First-principles data

* fluorinated β-Ga2O3(010), 2.9/nm² terminal F and 8.7/nm² bridging F, surface Ga atom (bonded to 3 F and 3 O; 1.5 Å below the adsorbate-free surface's top heavy atom) beside reacted HfCl4 (split into Cl3Hf (on F and Ga) and Cl (on Ga)), coverage 0.73 per nm²: r2SCAN on r2SCAN+rVV10 geometries (remark: the surface is metastable, as it has a lower form; other products may be lower) Bader charge of Ga (ground state) 2.08 e, Bader charge of Ga (with the core hole, counting its charge) 2.52 e